the cleavage of the In–O bond by H3PO4 in water for the In(OH)F(H2O)-OIn(OH)2(H2O) cluster model of In2O3 (3 further explicit waters, etchant at 1 mol/L, a path on which the metal first binds the new group) was studied in ωB97M-V/SMD//B3LYP-D4 (remark: this method missed its lab check; includes the metal's uptake of water; the metal may hold too few waters; forms with a further bridge, which can be much lower, were left out), where its Gibbs energy of the reactant complex relative to the separated reactants (25 °C) equals -98.3 kJ/mol, its Gibbs energy of the first transition state relative to the separated reactants (In-O forms, 25 °C) equals -84.1 kJ/mol, its Gibbs energy of the second transition state relative to the separated reactants (In-O breaks, 25 °C) equals -79.8 kJ/mol and its Gibbs energy of the product complex relative to the separated reactants (25 °C) equals -91.5 kJ/mol.